Computed values

Crystal; Symmetry; Case; experiment; Functional; Remark; Result
monoclinic aluminum niobate; -; -; -; PBE; -; mean bond length at the Nb site for 6-fold coordination 2.031 Å
Ga5InP3As3; P31m, No. 157; -; -; HSE06@PBE; -; calculated minimum direct energy gap 1.080 eV
SiGeO4; Pnc2, No. 30; Ga substitutional on Ge (Ga_{Ge}), 1 of 4 replaced; -; revPBE+D3(BJ); doubtful: it includes the strain energy of another functional's geometry; ΔE_sub 0.92 eV
geikielite (magnesium titanate); -; (0001) facet, 9.4-Å-thick slab; bulk MgTiO3 (R-3): band gap 3.7 eV (298 K); HSEsol; -; calculated minimum direct energy gap 3.784 eV
magnesium fluoride(0 0 1); Pa-3, No. 205; 7.5-Å-thick slab; -; PBE; -; electron affinity χ 2.74 eV
NbTa2C3(10-10); P-3m1, No. 164; 8.2-Å-thick slab; -; PBE; -; density of states within about 0.2 eV of the Fermi energy 0.362 states/eV per atom
pyrite-type germanium dioxide(0 0 1); -; 4.8-Å-thick slab; -; PBE; -; electron affinity χ 6.30 eV
Ge4SnSiN8; P1, No. 1; -; -; PBE; -; ε(0) 13.1
merenskyite (palladium ditelluride); -; neutral vacant Pd site (Va_{Pd}), supercell of 27 atoms; -; PBEsol; -; "avg. 1NN radial relaxation around the defect (+ outward, − inward) 0.163 Å; largest displacement of a host atom 0.163 Å"
InScN2; P4/mmm, No. 123; -; -; r2SCAN; -; calculated minimum direct energy gap 1.356 eV
CuPt-ordered GaAlAs2(11-20); -; 4.0-Å-thick slab; -; PBE; -; electron affinity χ 3.71 eV
ZrHfS4; C2/m, No. 12; two-dimensional structure, thickness of 2 layers; -; PBE+D3(BJ); -; cleavage energy 0.42 J m⁻²
pyrite-type nickel diarsenide; -; -; -; LDA; -; density of states within about 0.4 eV of the Fermi energy 0.307 states/eV per atom
wurtzite cadmium telluride(10-10); P6_3mc, No. 186; 8.1-Å-thick slab; CdTe (F-43m): ionisation energy 5.8 eV; PBE; -; ionization potential 5.33 eV
Ni3Pd3FeMn; Pmmm, No. 47; -; -; r2SCAN; -; "a 3.685 Å; b 3.737 Å; cell parameter along the c axis 7.490 Å"
Al3Ga2As3Sb2; Cm, No. 8; Ge substitutional on Al (Ge_{Al}) (site 2 of 3), 1 of 9 replaced; -; PBEsol; -; "a 7.232 Å; b 4.172 Å; cell parameter along the c axis 17.01 Å; mean dopant-site bond length (CN = 4) 2.552 Å; relative change in volume per atom 0.633 %"
Al2AgCo; -; (110)-oriented film, thickness: approx. 8 Å, indexing: ordered cell, substitution: Sn for outermost Al; -; WC; -; calculated electronic band gap 0.00 eV
Ag2NaSbS4(1 0 0); I-42m, No. 121; 6.1-Å-thick slab; -; PBE+D3(BJ); -; ionization potential 5.12 eV
orthorhombic NiGe; Pnma; (001) surface, 8.6 Å film; -; revPBE; -; density of states within about 0.2 eV of the Fermi energy 0.484 states/eV per atom
MoTiN2; P-6m2, No. 187; -; -; PBEsol; -; "a 3.495 Å; cell parameter along the c axis 4.218 Å; ρ 6.395 g/cc; ⟨dNN⟩ 2.018 Å; shortest nearest-neighbor distance 2.018 Å"
MgAuGa; P31m; Ag substituting for Au (next to 6 Ga and 3 Mg), 1 in 9; -; RPBE; doubtful: it includes the strain energy of another functional's geometry; ΔE_sub 0.81 eV
MnNb(10-10); R-3m, No. 166; 3.4-Å-thick slab; -; LDA; doubtful: it includes the strain energy of another functional's geometry; surface formation energy 2.53 J m⁻²
NiPtIr2Si4; Pm, No. 6; -; -; PBE; -; "a 5.413 Å; b 3.500 Å; cell parameter along the c axis 6.009 Å"
ZnCdLi2P2; R3m, No. 160; Bi substitutional on Cd (Bi_{Cd}), 14.3% Bi doping; -; PBE; -; "a 4.206 Å; cell parameter along the c axis 21.13 Å; mean dopant-site bond length (CN = 10) 3.000 Å; relative change in volume per atom 2.509 %"